We ran r2SCAN+rVV10 shifted to the HSE06 gap on TlCu2HfBr8 in P-1 and found that its long-wavelength refractive index is 2.39, its ε∞ is 5.70, its 589 nm refractive index is 1.94, its birefringence in the long-wavelength limit is 0.439, its optical anisotropy Δn (589 nm) is 0.653 and its threshold energy for direct absorption of 1 per micrometer is 0.95 eV.
When Ra2AcOsO6 in Fm-3m is calculated with DFT-r2SCAN, the effective mass of electrons is 0.92 m0.
When K2FeC4O4 in Fddd is calculated with DFT-r2SCAN, the average QTAIM atomic volume of K is 21.2 Å^3, the average QTAIM atomic volume of Fe is 12.2 Å^3, the average QTAIM atomic volume of C is 13.0 Å^3 and the average QTAIM atomic volume of O is 19.1 Å^3.
We ran r2SCAN with spin–orbit coupling on GaBr2F in Pnna and found that its spin splitting ΔEVB is 0.00 meV, its VB spin-splitting coefficient α is 0.00 eV Å, its spin-orbit-induced spin splitting in the conduction band is 0.00 meV and its conduction band spin splitting parameter αc is 0.00 eV Å.
We ran DFT-r2SCAN on MoInSn in Fddd and found that its shortest Mo–Mo distance is 2.80 angstrom, its shortest Mo–Sn distance is 2.82 angstrom and its shortest Mo–In distance is 2.86 angstrom.
We ran DFT-r2SCAN on Rb2CeCuF8 in P-1 and found that its formation energy is -3.15 eV per atom.
We ran r2SCAN+rVV10 on GeTaSe4 in C2/m and found that its zz component of the Ge electric-field-gradient tensor in its principal axis system is 5.12 ×10²¹ V/m², its (Vxx − Vyy)/Vzz at the Ge site is 0.07, its absolute value of the nuclear quadrupole coupling constant of germanium is 24.3 MHz, its highest NQR transition frequency for Ge is 4.04 MHz, its zz component of the Ta electric-field-gradient tensor in its principal axis system is 9.70 ×10²¹ V/m² and its (Vxx − Vyy)/Vzz at the Ta site is 0.18.
We ran DFT-HSE06 on C8H16O4 in I4 and found that its calculated direct gap Eg^dir is 8.21 eV and its calculated electronic band gap Eg with SOC included is 8.10 eV.
When BiCrO4 in P2_1/c is calculated with r2SCAN+U+rVV10, the shortest Cr–O distance is 1.65 angstrom and the shortest Bi–O distance is 2.24 angstrom.
We ran r2SCAN+rVV10 on AuBrF6 in P21 and found that its electron DOS mass mde is 7.9 m0, its 300 K effective density of conduction-band states NC is 5.6e+20 cm^-3, its energy separation between the two lowest conduction bands is 0.01 eV, its effective mass of a hole (m*h) is 5.3 m0, its density-of-states mass md* for holes is 6.9 m0 and its VB effective density of states at room temperature is 4.6e+20 cm^-3.
When CaReO4 in Pbcn is calculated with DFT-r2SCAN, the total magnetic moment per atom is 0.17 μ_B/atom.
When Zr6MoZn5 in Cmmm is calculated with DFT-r2SCAN, the formation energy is -0.28 eV per atom.
When Ra2MgP2 in Cmc21 is calculated with r2SCAN+rVV10, the shortest Mg–P distance is 2.65 angstrom and the shortest Ra–P distance is 3.18 angstrom.
We ran r2SCAN+rVV10 on GdDyBr6 in C2 and found that its volume per atom is 34.8 Å³/atom.
We ran DFT-r2SCAN on HgGaF6 in P-1 and found that its effective mass of holes at 16° to the ac-plane normal is 2.8 m0, its mh* at 11° from [011] is 7.0 m0 and its m* of holes at 14° from the a-axis is 8.6 m0.
When Pa2I8Cl in C2/m is calculated with r2SCAN+rVV10, the zz component of the Cl electric-field-gradient tensor in its principal axis system is 8.14 ×10²¹ V/m², the (Vxx − Vyy)/Vzz at the Cl site is 0.24, the absolute value of the nuclear quadrupole coupling constant of chlorine is 16.1 MHz and the highest NQR transition frequency for Cl is 8.12 MHz.
We ran r2SCAN+rVV10 on NaCd2ScCl8 in P2/m and found that its zz component of the Na electric-field-gradient tensor in its principal axis system is -0.38 ×10²¹ V/m², its (Vxx − Vyy)/Vzz at the Na site is 0.97, its absolute value of the nuclear quadrupole coupling constant of sodium is 0.956 MHz, its highest NQR transition frequency for Na is 0.548 MHz, its zz component of the Cd electric-field-gradient tensor in its principal axis system is 2.76 ×10²¹ V/m² and its (Vxx − Vyy)/Vzz at the Cd site is 0.79.
When Cu2TcCl6 in R-3 is calculated with DFT-HSE06, the calculated electronic band gap is 1.87 eV.
We ran DFT-r2SCAN on Zr2FeNiSb2 in I-42d and found that its average QTAIM atomic volume of Zr is 14.8 Å^3, its average QTAIM atomic volume of Fe is 15.6 Å^3, its average QTAIM atomic volume of Ni is 15.9 Å^3 and its average QTAIM atomic volume of Sb is 25.9 Å^3.
We ran DFT-r2SCAN on CaSc3Zn4 in P4/mmm and found that its absorptive part of the interband relative permittivity at 0.5 eV is 42, its absorptive part of the interband relative permittivity at 0.75 eV is 28, its absorptive part of the interband relative permittivity at 1 eV is 13, its absorptive part of the interband relative permittivity at 1.25 eV is 12, its absorptive part of the interband relative permittivity at 1.5 eV is 15 and its absorptive part of the interband relative permittivity at 2 eV is 15.
When CaWO4 in P2_1/c is calculated with DFT-r2SCAN, the atomization energy per atom with SOC is 6.23 eV per atom.
When Sr6IrZn2 in P2_1/c is calculated with DFT-r2SCAN, the Js is 0.011 T and the spin polarization at the Fermi level is -3 %.
We ran DFT-r2SCAN on RbNF6 in R-3 and found that its r²SCAN energy gap without spin-orbit interaction is 2.67 eV.
We ran DFT-r2SCAN on Nb5Ru6Cu in Immm and found that its absorptive part of the interband relative permittivity at 3 eV is 30 and its absorptive part of the interband relative permittivity at 5 eV is 15.